{"formula": "kyanite (Al2SiO5)", "case": "magnesium-on-aluminum substitution (site 2 of 4), 1 out of 8", "xc": "MACE-MPA-0 (machine-learned potential)", "substitutional energy [eV]": 2.51}
{"formula": "CrNi5", "sg": "P-62m", "case": "Mn substituting for Ni (next to 3 Cr and 9 Ni), 1 in 30", "xc": "PBEsol", "remark": "doubtful", "substitutional energy [eV]": 0.08}